First-principles data

## (103) Sr8Bi4OF2 surface (#139), terminated by a half-occupied layer of SrO, with Sr beneath, from the bulk band edges
HSE results
E_vac − E_CBM: 1.00 eV

## Na2BeGeO4 (P21/c), (102) surface, ending in NaO over Na, from the bulk band edges
r²SCAN results
E_vac − E_CBM: 1.39 eV

## (10-11) GaAl(BO3)2 surface (#148), terminated by a half-occupied layer of Ga, with O beneath, from the bulk band edges
HSE results
E_vac − E_CBM: 2.98 eV

## Ba2SrCaSe4 (P2/m), (20-1) surface, ending in half a plane of Ba over Se, from the bulk band edges
HSE results
E_vac − E_CBM: 1.37 eV

## AsS2 (P21), (10-1) surface, ending in S over S and As2S2, from the bulk band edges
HSE results
E_vac − E_CBM: 4.02 eV

## InGa3Sb4 (P-43m), (100) surface, ending in half a plane of Ga over 2 Sb, from the bulk band edges
HSE results
E_vac − E_CBM: 4.08 eV

## (103) CuGaAl4Se8 surface (#111), terminated by 2 Se, with 2 Al beneath, from the bulk band edges
r²SCAN results
E_vac − E_CBM: 4.30 eV

## CsBiNb2O7 (Pmc21), (210) surface, ending in O over O, O, Nb and CsBiO, from the bulk band edges
HSE results
E_vac − E_CBM: 3.83 eV

## (010) β-NaFeO2-type magnesium silicon nitride surface, N-terminated, with MgSi beneath, from the bulk band edges
HSE results
E_vac − E_CBM: 0.86 eV

## (101) iodyl fluoride surface (#19), F-terminated, with O beneath, from the bulk band edges
r²SCAN+rVV10 results
E_vac − E_CBM: 4.30 eV

## SrGa2O4 (Ama2), (100) surface, ending in SrO over GaO, from the bulk band edges
r²SCAN results
E_vac − E_CBM: 2.83 eV

## (100) cubic perovskite cesium cadmium fluoride surface, CsF-terminated, with CdF2 beneath, from the bulk band edges
HSE results
E_vac − E_CBM: 1.48 eV